Computed values

[hybrid DFT (HSE06)] chalcopyrite MgSnP2: atomic volume = 24.9 Å³/atom
[SevenNet-0 (machine-learned potential)] AgZn2InS4 (space group I-42m, No. 121): modulus of rigidity (Hill average) = 20.54 GPa, VRH-averaged elastic modulus E = 55.28 GPa, stiffness matrix element C11 = 74.87 GPa, stiffness matrix element C12 = 50.30 GPa, stiffness matrix element C13 = 51.52 GPa, stiffness matrix element C33 = 81.94 GPa
[PET-OMAD-S (machine-learned potential)] MnFe (space group P4/mmm, No. 123): polycrystalline transverse sound velocity = 4.117 km s⁻¹, elastic Debye temperature θ_D = 631.2 K
[PET-OMAD-S+D3(BJ) (machine-learned potential)] SiSSe (space group Ima2, No. 46), +1% biaxial strain in the (010) plane (remark: doubtful: it relaxed to a cell whose proportions differ from the given one's by over 8%): energy difference ΔE with respect to the unstrained lattice = 0.799 meV atom⁻¹, average in-plane stress (tensile positive) = 0.548 GPa